With PBEsol, we obtain for Sr4Ir2CdIn3 (space group Cm) a D(E) averaged from about 0.4 eV below to about 0.4 eV above EF of 0.633 states/eV per atom and a ΔH_mix relative to Sr2IrCd2 (C2/m) and Sr2IrIn2 (C2/m) of 13.32 meV atom⁻¹.
With r²SCAN-L, we obtain for a substitutional Cd impurity at the Al site (Cd_Al) (site 2 of 7) in Al4Mo (space group P1) (substitution level 1/24) a D(E) averaged from about 0.4 eV below to about 0.4 eV above EF of 0.401 states/eV per atom.